AlBSb₂ (Pmma) (pressurized to 1.5 GPa) was studied in rev-vdW-DF2, where its average volume per atom equals 21.4 Å3/atom.
ordered W₀.₅Mo₀.₅ (Imma) (Imma symmetry before relaxation) was studied in GGA-PBEsol, where its E_f equals -0.01 eV/atom.
Within r²SCAN, a 2D form of WSSe (+1.2% equibiaxial in-plane strain) (remark: doubtful) is found to have an E_vac − E_VBM of 5.89 eV.
MgAl2HfO6 (Pmma) (Pmma order with 67% unlike pairs) was studied in GGA-PBEsol (remark: doubtful: it includes the strain energy of another functional's geometry), where its ΔE relative to the Imm2 configuration equals -0.688 meV atom⁻¹.
Within rev-vdW-DF2, ordered CdTe₀.₅S₀.₅ (P4/mmm) is found to have a bulk modulus B0 of 59 GPa.
Ta5NbC2N4 (Cm) (+3% uniaxial strain along [001]) was studied in PET-OMat-S (machine-learned potential), where its average volume per atom equals 11.9 Å3/atom.
Within PET-MAD-S 1.6 (machine-learned potential), Na₂NCl (P-6m2) (remark: without LO-TO splitting) is found to have a highest optical phonon frequency at Γ of 1432 cm⁻¹.
ordered Sn₀.₁₂₅Si₀.₈₇₅ (P-43m) (ε_[110] = +0.5%, uniaxial) was studied in GGA-PBEsol, where its frequency of the lowest Γ-point optical mode (negative values denote imaginary frequencies) equals 89.61 cm⁻¹.
Within GGA-PBEsol, Pb₆S₃Se₂Te (P4/mmm) (pressurized to 1 GPa) is found to have a relative volume variation of -1.761 %.
Al8AsP3Sb4 (R3m) was studied in CHGNet 0.3.0 (machine-learned potential), where its average volume per atom equals 24.9 Å3/atom.
LiNbS3 (Cc) (at 16 GPa) was studied in GGA-PBEsol, where its ΔH relative to R-3c equals -127.5 meV atom⁻¹.
A 2D form of ordered W₀.₅Mo₀.₅S₂ (+0.75% equibiaxial in-plane strain) was studied in GGA-PBEsol (remark: without LO-TO splitting), where its highest optical phonon frequency at Γ equals 456 cm⁻¹.
Nb₃AsP₂ (Fdd2) was studied in LDA, where its average volume per atom equals 15.8 Å3/atom.
Within GGA-PBE, TiTaNb5Ru7 (Amm2) (-2% uniaxial strain along [100]) is found to have an average volume per atom of 15.7 Å3/atom.
CdZnS2 (P3m1) (P3m1 order with 25% unlike pairs) was studied in Stillinger-Weber (force field), where its average volume per atom equals 22.1 Å3/atom.
Cs₆OI₄ (R-3c) was studied in MACE-MPA-0 (machine-learned potential) (remark: without LO-TO splitting), where its highest optical phonon frequency at Γ equals 191 cm⁻¹.